First-principles data

## YRu2Si2 in I4/mmm, (100) surface, 4.1 Å film
DFT (PBE) results
density of states N(E) averaged over approximately EF ± 0.2 eV: 0.982 states/eV per atom

## LaAlGe in I41md, (110) surface, 6.0 Å film
DFT-LDA results
density of states N(E) averaged over approximately EF ± 0.2 eV: 0.397 states/eV per atom

## Ta2N in P-3m1, trigonal, (10-10) slab, 13.4-Å-thick slab
r2SCAN meta-GGA results
density of states N(E) averaged over approximately EF ± 0.2 eV: 0.541 states/eV per atom

## MoW2N3 in P-62m, hexagonal, (10-10) slab, 4.3-Å-thick slab
r2SCAN meta-GGA results
remark: doubtful
density of states N(E) averaged over approximately EF ± 0.2 eV: 0.692 states/eV per atom

## SnMgAs2 in R3m, rhombohedral
vdW-DF-cx results
remark: doubtful
density of states N(E) averaged over approximately EF ± 0.2 eV: 0.085 states/eV per atom

## CoCuSi2 in Pmc21, (010) surface, 11.3 Å film
DFT (PBEsol) results
density of states N(E) averaged over approximately EF ± 0.2 eV: 0.483 states/eV per atom

## tetragonal WSi2 in I4/mmm, tetragonal, (001) slab, 15.6-Å-thick slab
r2SCAN meta-GGA results
density of states N(E) averaged over approximately EF ± 0.2 eV: 0.256 states/eV per atom

## Rh, (110) slab, 5.3-Å-thick slab
DFT (PBE) results
density of states N(E) averaged over approximately EF ± 0.2 eV: 2.318 states/eV per atom

## PdNiSi in P-62m, (10-10) surface, 15.8 Å film
DFT (PBEsol) results
density of states N(E) averaged over approximately EF ± 0.2 eV: 0.296 states/eV per atom

## Co2PtSi6 in Immm, orthorhombic, (001) slab, 22.8-Å-thick slab
DFT (PBE) results
density of states N(E) averaged over approximately EF ± 0.2 eV: 0.343 states/eV per atom

## NbSe2 in P63/mmc, hexagonal, two-dimensional crystal, layer count 2
DFT-LDA results
density of states N(E) averaged over approximately EF ± 0.2 eV: 0.746 states/eV per atom

## Zr2AlN in P63/mmc, (10-10) surface, 11.2 Å film
DFT (PBEsol) results
density of states N(E) averaged over approximately EF ± 0.2 eV: 0.654 states/eV per atom

## AlAs, (001) slab, thickness of about 8 Å, with substitution of the outermost Al by In
PW91 results
density of states N(E) averaged over approximately EF ± 0.2 eV: 0.408 states/eV per atom

## Ag, (001) slab, 6.1-Å-thick slab
DFT (PBEsol) results
density of states N(E) averaged over approximately EF ± 0.2 eV: 0.341 states/eV per atom

## B20 CrSi, (001) slab, 6.8-Å-thick slab
WC results
remark: doubtful
density of states N(E) averaged over approximately EF ± 0.2 eV: 0.878 states/eV per atom

## TiSnSe4 in P2/m, sheet, 2 layers
rVV10 results
density of states N(E) averaged over approximately EF ± 0.2 eV: 0.272 states/eV per atom

## ZrTa2N3 in P-62m, hexagonal, (10-10) slab, 18.3-Å-thick slab
optB88-vdW results
density of states N(E) averaged over approximately EF ± 0.2 eV: 0.350 states/eV per atom

## NbScSi2 in Pmc21, orthorhombic, (010) slab, 5.2-Å-thick slab
DFT (PBE) results
density of states N(E) averaged over approximately EF ± 0.2 eV: 0.969 states/eV per atom

## Ni2SrGe2 in I4/mmm, tetragonal, (101) slab, 3.8-Å-thick slab
DFT (PBEsol) results
density of states N(E) averaged over approximately EF ± 0.2 eV: 0.638 states/eV per atom

## ordered Hf0.5Ti0.5SSe in Pm, monoclinic, two-dimensional crystal, number of layers: 1
rev-vdW-DF2 results
remark: doubtful
density of states N(E) averaged over approximately EF ± 0.2 eV: 0.122 states/eV per atom

## RhIr3 in I4/mmm, tetragonal, (100) slab, 7.6-Å-thick slab
DFT-LDA results
density of states N(E) averaged over approximately EF ± 0.2 eV: 1.561 states/eV per atom

## TiN, (001) slab, 8.5-Å-thick slab
DFT-LDA results
density of states N(E) averaged over approximately EF ± 0.2 eV: 0.571 states/eV per atom

## CoPdGe2 in Pmn21, (100) surface, 10.2 Å film
r2SCAN meta-GGA results
density of states N(E) averaged over approximately EF ± 0.2 eV: 0.439 states/eV per atom

## AlNiReLu in F-43m, cubic, (110) slab, 4.4-Å-thick slab
DFT (PBE) results
density of states N(E) averaged over approximately EF ± 0.2 eV: 0.951 states/eV per atom